Calculated properties

Calculations on a neutral rhodium antisite on the iridium site in Ti2IrRh9 (No. 123) (48 atoms per supercell) with DFT (PBEsol) yield an average DOS within approximately ±0.4 eV of the Fermi level of 0.914 states/eV per atom.

Calculations on a lead atom occupying a silicon lattice site (5-fold site) in Mg5Si3 (No. 140) (4.17% Pb doping) with HSE06 hybrid DFT yield an average DOS within approximately ±0.4 eV of the Fermi level of 0.262 states/eV per atom.

Calculations on a platinum atom occupying a silver lattice site (next to 2 Ag, 4 Al and 6 Zn) in Ag3Zn4Al2 (No. 12) (1 of 12 replaced) with DFT (PBEsol) yield an average DOS within approximately ±0.4 eV of the Fermi level of 0.293 states/eV per atom.

With DFT (PBEsol), we obtain for an aluminum atom occupying an iron lattice site in MnFeSi (No. 189) (11.1% Al doping) an average DOS within approximately ±0.4 eV of the Fermi level of 0.680 states/eV per atom, a DOS spin polarization near EF of 3.16 %, a total magnetization of the cell of 35.58 μB and a largest atomic spin magnetic moment of 2.755 μB.

Calculations on a niobium atom occupying a vanadium lattice site in TaVPt6 (No. 123) (1 of 4 replaced) with DFT (PBEsol) yield an average DOS within approximately ±0.4 eV of the Fermi level of 0.808 states/eV per atom, a DOS spin polarization near EF of 55.78 %, a total magnetization of the cell of 7.906 μB and a largest atomic spin magnetic moment of 2.068 μB.

With HISS, we obtain for a lanthanum atom occupying an yttrium lattice site in YFeC (No. 131) (1 of 8 replaced) an average DOS within approximately ±0.4 eV of the Fermi level of 0.219 states/eV per atom, a DOS spin polarization near EF of 16.33 %, a total magnetization of the cell of 23 μB and a largest atomic spin magnetic moment of 2.750 μB.

Calculations on Ti4RuAlN2 (No. 187) with DFT (PBEsol) yield an average DOS within approximately ±0.4 eV of the Fermi level of 0.540 states/eV per atom.

With r²SCAN+SOC, we obtain for a selenium atom occupying a tellurium lattice site in Y4C2Te (No. 11) (1 of 4 replaced) an average DOS within approximately ±0.4 eV of the Fermi level of 0.475 states/eV per atom.

Calculations on a sulfur atom occupying an oxygen lattice site (site 4 of 6) in Ca2AgTeO6 (No. 1) (1 of 18 replaced) with r²SCAN-L yield an average DOS within approximately ±0.4 eV of the Fermi level of 0.266 states/eV per atom.

With SG4, we obtain for Sc4P2SeS (No. 15) an average DOS within approximately ±0.4 eV of the Fermi level of 0.371 states/eV per atom.

Calculations on a gallium atom occupying a boron lattice site (site 1 of 3) in yttrium tetraboride (YB4) (No. 127) (1 of 32 replaced) with HSEsol yield an average DOS within approximately ±0.4 eV of the Fermi level of 0.102 states/eV per atom.

Calculations on a ruthenium atom occupying a rhodium lattice site in La6RhCo (No. 148) (1 of 4 replaced) with SOGGA yield an average DOS within approximately ±0.4 eV of the Fermi level of 1.136 states/eV per atom.

With r2SCAN meta-GGA, we obtain for a lead atom occupying a silver lattice site in AgCu4Al3 (No. 51) (1 of 4 replaced) an average DOS within approximately ±0.4 eV of the Fermi level of 0.222 states/eV per atom.

With HSE06 hybrid DFT, we obtain for a copper atom occupying a nickel lattice site in Ta2NiAl3 (No. 166) (1 of 4 replaced) an average DOS within approximately ±0.4 eV of the Fermi level of 0.340 states/eV per atom.

With HSE06 hybrid DFT, we obtain for EuRu2P2 (No. 139) an average DOS within approximately ±0.4 eV of the Fermi level of 0.277 states/eV per atom, a DOS spin polarization near EF of 18.38 % and a largest atomic spin magnetic moment of 6.898 μB.

With DFT-LDA, we obtain for a neutral vacancy on the magnesium sublattice (next to 12 Mg) in Mg14ZrNi (No. 187) (32 atoms per supercell) an average DOS within approximately ±0.4 eV of the Fermi level of 0.555 states/eV per atom.